Simulation summary

NbS$_2$ (#166), [11$\bar{2}$0] axis strained uniaxially by -2%
functional: HSE06+D3(BJ)
calculated band gap: 0.00 eV
experiment: unstrained NbS2 (phase not stated): band gap 0 eV (a metal, no gap)

trigonal BaSi$_2$
functional: PBEsol+D3(BJ)
calculated band gap: 0.00 eV
experiment: BaSi2 (orthorhombic): band gap 1.3 eV (polycrystal, resistivity vs temperature)

SnNiLa$_2$ (#62)
functional: HSE12s
calculated band gap: 0.00 eV

MnRhCoSi (F-43m), -3% biaxial strain in the (001) plane
functional: HSE06
calculated band gap: 0.00 eV